DFT results

gas-phase abstraction pathway from B(CH3)3 + F to B(CH2)(CH3)2 + HF
functional: ωB97X-D3(BJ)
distance between the C and H atoms of the reacting bond in the first reactant: 1.11 angstrom
Mayer bond order of the reacting C-H bond in the first reactant: 0.91
net atomic charge on the first reactant's reaction-site C from Hirshfeld population analysis: -0.22 e

dissociation of adsorbed BH2OC(CH3)(CHC(CH3)(O)) into acac* and BH2* on Ir(100), acac: acetylacetonate
functional: rev-vdW-DF2
remark: this method missed its lab check; a bond is so stretched that an adsorbate may be little more than its pieces; a lower, chelated state may have been missed; the barrier may be far too high, as the path may not begin at the reactant's lowest pose; a reactant or product has no intact minimum; further bonds break past the saddle
reaction barrier measured from the adsorbed reactant: 1.35 eV